Simulation summary

Calculations on AuAl (space group P4/nmm) with rMS-RPBEl (remark: doubtful: it includes the strain energy of another functional's geometry) yield an E$_f$ of -0.47 eV per atom. In the lab, AuAl (phase not stated) shows a formation enthalpy of -77.4 kJ/mol, or -0.401 eV/atom (assumed ordered).
Calculations on neutral antisite Ti on the Te sublattice (next to 1 Mo and 2 W) in W$_2$TiMoTe$_8$ (space group Pmm2) (24-atom cell, chemical potentials of the pure elements) with HSE06 (remark: doubtful: it includes the strain energy of another functional's geometry) yield a formation energy E$_f$ of 2.17 eV.
With rVV10, we obtain for neutral antisite Cr on the Fe sublattice in CrRuFeGe (space group R3m) (32-site supercell) (remark: doubtful: the moment doesn't fit the electron count, so bands are partly filled on this k-mesh) a total magnetization of the cell of 0.896 μB and a maximum spin magnetic moment on a single atom of 1.892 μB.
With PBEsol, we obtain for Y5Sc3As7P (space group R3m) a cell volume per atom of 22.1 Å³ per atom.
With HISS, we obtain for the (110) surface of Ni3ZnAl2 (space group P4/mmm) (8.1 Å film) a calculated band gap E$_g$ of 0.00 eV.
Calculations on a Zr-for-Nb substitution in TiNbCo$_4$Al$_2$ (space group P$\bar{4}$m2) (1 in every 4 substituted) with PBEsol yield an energy of substitution of -0.36 eV.
Calculations on a neutral vacant Pt site in Mn$_2$PtNi$_5$ (space group Pbam) (32-site supercell) with PBEsol yield a mean outward displacement of first-shell atoms from the defect site of -0.061 Å and a displacement d$_{max}$ of the most displaced host atom of 0.139 Å.
Calculations on a HgZn$_4$Se$_2$Te$_3$(11$\bar{2}$0) slab (space group R3m) (4.2 Å thin film) with r²SCAN yield a CBM depth below vacuum of 3.30 eV.
Calculations on NbMo3Co4Si4 (space group Pm) with HSE06 yield a calculated band gap E$_g$ of 0.00 eV.
With LDA, we obtain for the (100) surface of LaAg2Si2 (space group I4/mmm) (6.4 Å film) a surface formation energy of 1.57 J/m^2.
Calculations on Rh$_2$CoAl$_3$ (space group P4/mmm) with PBEsol yield a lattice parameter a of 2.933 Å, a c-axis length of 8.741 Å, a ρ$_{calc}$ of 7.635 g/cm3, an average nearest-neighbor distance ⟨d$_{NN}$⟩ of 2.518 Å and a minimum atomic pair distance r$_{min}$ of 2.477 Å.
Calculations on a La$_2$Fe$_2$Al$_2$C(010) slab (space group C2/m) (4.2 Å thin film) with BEEF-vdW yield an electronic density of states near the Fermi level (within about 0.2 eV) of 0.796 states/eV per atom.
Calculations on zinc-blende AlAs (space group F$\bar{4}$3m) with r²SCAN yield a lattice parameter a of 5.676 Å. In experiments on it, a = 5.656 Å (zinc blende).
With PBEsol, we obtain for the (10-10) surface of MgLaCu (space group P-62m) (13.2 Å film) a work function Φ of 2.93 eV.
Calculations on Mg substituting for Bi in AuBiOS (space group Cmme) (1 in 8) with HISS yield an electronic density of states near the Fermi level (within about 0.4 eV) of 0.095 states/eV per atom.
With HSE12+SOC, we obtain for Hf$_2$Nb$_2$TaTi$_3$C$_8$ (space group P1) a calculated band gap E$_g$ of 0.00 eV.
With r²SCAN+rVV10, we obtain for Ni$_2$ZnPb$_4$ (space group C2/m) a cell volume per atom of 21.5 Å³ per atom.
Calculations on a Ru-for-Fe substitution in FeCo$_2$NiB$_4$ (space group Pm) (1 in every 4 substituted) with r²SCAN yield an energy of substitution of 0.05 eV.
With SevenNet-0 (machine-learned potential), we obtain for a neutral H interstitial in Y8Si3Te3Se (space group R-3m) (30-atom cell, from the pure elements) a formation energy E$_f$ of -0.94 eV.
Calculations on Mg$_3$Rh$_2$Zn$_4$ (space group C2/m) with HSE06 (remark: doubtful: it includes the strain energy of another functional's geometry) yield an E$_f$ of -0.41 eV per atom.
With PBEsol, we obtain for Ca$_5$Ag (space group C2/m) an elastic Debye temperature θ$_D$ of 199.9 K.
Calculations on W4S6TeSe (space group Pm) with r²SCAN+D3(BJ) yield a K$_0$ of 58 GPa.
With LDA, we obtain for a Sb-for-Te substitution in LaYO$_2$Te (space group I4mm) (1 in every 5 substituted) (remark: doubtful) a total magnetization of the cell of 0.001 μB.
With HSE06, we obtain for a Ge-for-As substitution (site 3 of 4) in In$_6$GaAs$_7$ (space group P1) (1 in every 14 substituted) (remark: doubtful: it includes the strain energy of another functional's geometry) an energy of substitution of 1.71 eV.